Simulation summary

Task: estimate the r2SCAN shifted to the HSE06 gap result for AgIn(SeO4)2 in C2/m.
Answer: static index of refraction (electronic only) 1.80, ε$_{inf}$ 3.23, real refractive index (589 nm) 1.83, long-wavelength refractive-index anisotropy 0.063, Δn at 589 nm 0.070 and Abbe number 30

Q: What does r2SCAN meta-GGA give for Ta4RhC2 in Cmcm?
A: The mean net atomic charge of Ta from Bader analysis is 1.46 e, the mean net atomic charge of Rh from Bader analysis is -1.71 e and the mean net atomic charge of C from Bader analysis is -2.06 e.